First-principles data

According to HSE06, an As-on-Ga antisite adjacent to Sn substituting for Ga (As_Ga–Sn_Ga) in gallium arsenide GaAs has a transition level ε(2+/3+) measured from the VBM of 0.23 eV, a transition level ε(2+/3+) measured down from the CBM of 1.12 eV, a transition level ε(1+/2+) measured from the VBM of 0.59 eV, a transition level ε(1+/2+) measured down from the CBM of 0.76 eV, a transition level ε(0/1+) measured from the VBM of 1.33 eV and a transition level ε(0/1+) measured down from the CBM of 0.02 eV.

At the r2SCAN+rVV10 with HSE06 band edges level, interstitial As (Asᵢ) in stibioclaudetite (SbAsO₃) (remark: further charges may be stable) shows a transition level ε(1+/3+) measured from the VBM of 1.79 eV, a transition level ε(1+/3+) measured down from the CBM of 2.70 eV, a transition level ε(0/1+) measured from the VBM of 1.93 eV, a transition level ε(0/1+) measured down from the CBM of 2.57 eV, a transition level ε(1-/0) measured from the VBM of 2.85 eV and a transition level ε(1-/0) measured down from the CBM of 1.65 eV.

According to r2SCAN with HSE06 band edges, a Ga-site vacancy (V_Ga) in sodium gallium oxide Na₈Ga₂O₇ [P2₁/c] (at (0.19, 0.72, 0.15), Wyckoff 4e, for the growth condition that minimizes the defect's E_f) (remark: further charges may be stable) has a formation energy at the VBM for charge state -3 of 10.51 eV.

According to r2SCAN+rVV10, the (0001) facet of titanium vanadium telluride Ti₃VTe₈ [R3̄m] (4 Te termination above Ti₃V) has a cleavage energy Ecl of 21.0 meV/Å² and a mean of the two principal surface stresses (tension positive) of 0.0 N/m.

According to HSE06, the (100) surface of LaTaO4 [Cmc21] (ending in LaTaO4 over LaTaO4, from the bulk band edges) has an ionisation energy of 6.82 eV.

According to r2SCAN with HSE06 band edges, LaAgOTe [P4/nmm] has a p-type pinning energy E_pin(p) − E_VBM of -0.72 eV and an n-type doping limit below the CBM of 1.58 eV.

At the r2SCAN+rVV10 with HSE06 band edges level, a Zn-on-Hg antisite (Zn_Hg) in mercury zinc selenide HgZnSe₂ [I4̄2d] (growth conditions giving the lowest defect formation energy) shows an E_form (EF at midgap) of 0.02 eV.

According to r2SCAN with HSE06 band edges, an interstitial H atom (Hᵢ) in LiC₂O₂ [C2/m] has a transition level ε(1-/1+) measured from the VBM of 2.05 eV and a transition level ε(1-/1+) measured down from the CBM of 1.65 eV.

According to r²SCAN, a neutral B vacancy in Ba2CaB6O12 [R-3] (B-rich) has an energy of formation with atoms fixed at their unrelaxed positions of 10.95 eV and a change in total magnetic moment of 1 μB.

At the HSE06 level, a random alloy of Ga1.917Gd0.083O3 [C2/m] shows a theoretical electronic band gap of 4.13 eV.

At the r2SCAN+rVV10 with HSE06 band edges level, Li on Cd's site in Cd2ZnSe3 [Imm2] (remark: further charges may be stable) shows a transition level ε(1-/0) measured from the VBM of 0.10 eV and a transition level ε(1-/0) measured down from the CBM of 1.61 eV.

According to r²SCAN, a CuGa₃P₂Se₂(114) slab [P4̄m2] (CuGa₃P₂Se₂ termination above CuGa₃P₂Se₂) has a Δz of surface Ga (positive away from the slab center) of -0.47 angstrom, a Δz of surface P (positive away from the slab center) of 0.16 angstrom and a Δz of surface Cu (positive away from the slab center) of -0.51 angstrom.

At the HSE06 level, an interstitial H atom (Hᵢ) in shcherbinaite (V₂O₅) shows a transition level ε(0/1+) measured from the VBM of 2.66 eV and a transition level ε(0/1+) measured down from the CBM of 0.61 eV.

At the r²SCAN level, the (010) surface of marcasite FeS2 [Pnnm] (ending in S over Fe) shows a depth of empty surface states below the conduction band minimum of 0.78 eV and a mean of the two principal surface stresses (tension positive) of 0.7 N/m.

At the HSE06 level, Si substituting for Sb (Si_Sb) in Sr₂GaSbO₆ [I4/m] shows a transition level ε(1-/0) measured from the VBM of 1.10 eV and a transition level ε(1-/0) measured down from the CBM of 2.13 eV.

At the PBE0 level, Li substituting for Ga adjacent to an O-site vacancy (Li_Ga–V_O) in beta-Ga₂O₃ [C2/m] shows a pairing energy (Li_Ga× + V_O•• → (Li_Ga-V_O)••, > 0 is attractive) of 1.16 eV, a pairing energy (Li_Ga′ + V_O•• → (Li_Ga-V_O)•, > 0 is attractive) of 1.88 eV, a pairing energy (Li_Ga′′ + V_O•• → (Li_Ga-V_O)×, > 0 is attractive) of 2.52 eV and a pairing energy (Li_Ga′′ + V_O× → (Li_Ga-V_O)′′, > 0 is attractive) of 0.91 eV.